{"compound": "V2RuSi", "space_group": "P4122", "method": "DFT-r2SCAN", "bulk modulus B0 [GPa]": 246}
{"compound": "LiBe2BO4", "space_group": "Pmn21", "method": "DFT-r2SCAN", "bulk modulus B0 [GPa]": 199}
{"compound": "WRhPt", "space_group": "Imm2", "method": "DFT-r2SCAN", "bulk modulus B0 [GPa]": 312}
{"compound": "CaTa4O11", "space_group": "P6322", "method": "r²SCAN+U", "bulk modulus B0 [GPa]": 189}
{"compound": "X2-Sc2SiO5", "space_group": "C2/c", "method": "DFT-r2SCAN", "bulk modulus B0 [GPa]": 134}
{"compound": "K2Cu3Se3", "space_group": "P4/nmm", "method": "r²SCAN+rVV10", "bulk modulus B0 [GPa]": 37}
{"compound": "W2CoNi4", "space_group": "C2/m", "method": "DFT-r2SCAN", "bulk modulus B0 [GPa]": 261}
{"compound": "Na2InBi", "space_group": "Fm-3m", "method": "r²SCAN+rVV10", "bulk modulus B0 [GPa]": 28}
{"compound": "Pd2PtCdIn2", "space_group": "Pmc21", "method": "DFT-PBEsol", "bulk modulus B0 [GPa]": 146}
{"compound": "Cs2TiSnW2O8(AsO4)2", "space_group": "P1", "method": "DFT-r2SCAN", "bulk modulus B0 [GPa]": 27}
{"compound": "GeSiSb", "space_group": "R-3m", "method": "r²SCAN+D4", "bulk modulus B0 [GPa]": 34}
{"compound": "Tl4TiSnO6", "space_group": "P21/c", "method": "r²SCAN+U", "bulk modulus B0 [GPa]": 28}